DFT results

Pb₅Sn₂S₅Se₂ (#8), neutral Se-on-S antisite defect (SeS) (site 2 of 5), 42-atom host supercell / GGA-PBEsol / calculated energy gap between occupied and unoccupied states: 0.037 eV
ordered Hg₀.₅Zn₀.₅S₀.₅Te₀.₅ (#115) / WC / calculated energy gap between occupied and unoccupied states: 0.000 eV
hexagonal GST147, Sb-site Pt (PtSb) (site 1 of 2), site fraction 1/16 / r²SCAN+rVV10 / calculated energy gap between occupied and unoccupied states: 0.000 eV
Sr4P2ClBr (P2/m), neutral P vacancy (site 1 of 2), 32-atom cell / GGA-PBEsol / calculated energy gap between occupied and unoccupied states: 0.000 eV
lithium lanthanum iron oxide LiLa₂FeO₆ (#148), Fe-site S (SFe), site fraction 1/4 / MS0 (remark: not the ground state) / calculated energy gap between occupied and unoccupied states: 0.000 eV
GaAlNP (#156), neutral P-on-N antisite defect (PN), 36-atom host supercell / DFT-LDA / calculated energy gap between occupied and unoccupied states: 0.000 eV
Hg₇ZnAsTe₇ (#8), pair arrangement: intermediate / GAM / calculated energy gap between occupied and unoccupied states: 0.000 eV
lithium vanadium fluoride Li₂VF₆ (#136) / HSE / calculated energy gap between occupied and unoccupied states: 3.437 eV / highest spin moment of any atom: 0.966 Bohr magnetons
Bi3Te2S (P-3m1), Br substituting for S, 1 in 6 / DFT-LDA / calculated energy gap between occupied and unoccupied states: 0.000 eV
RbLiZnSe2 (I-4m2), As substituting for Se, 1 in 18 / r²SCAN+D4 / calculated energy gap between occupied and unoccupied states: 0.765 eV
W₃Se₂Te₄ (#187), Se-site I (ISe), site fraction 1/8 / HSEsol / calculated energy gap between occupied and unoccupied states: 0.000 eV
Sc2InN3 (Pmmm), neutral N vacancy (site 4 of 4), 48-atom cell / HSE / calculated energy gap between occupied and unoccupied states: 0.000 eV